Computed values

We ran DFT-r2SCAN on CoBiSe (space group P213) and found that its distance between the nearest cobalt and selenium atoms is 2.45 Å and its distance between the nearest bismuth and cobalt atoms is 2.63 Å.
When Zn4Pd2Ca3 (space group C2/m) is calculated with DFT-r2SCAN, the distance between the nearest palladium and zinc atoms is 2.53 Å and the distance between the nearest calcium and zinc atoms is 3.03 Å.
When K2NaHgF6 (space group P21/c) is calculated with DFT-r2SCAN, the distance between the nearest mercury and fluorine atoms is 2.08 Å, the distance between the nearest sodium and fluorine atoms is 2.18 Å and the distance between the nearest potassium and fluorine atoms is 2.62 Å.
When SnHf5Ge2 (space group I4/mcm) is calculated with DFT-r2SCAN, the distance between the nearest hafnium and germanium atoms is 2.74 Å and the distance between the nearest hafnium and tin atoms is 2.97 Å.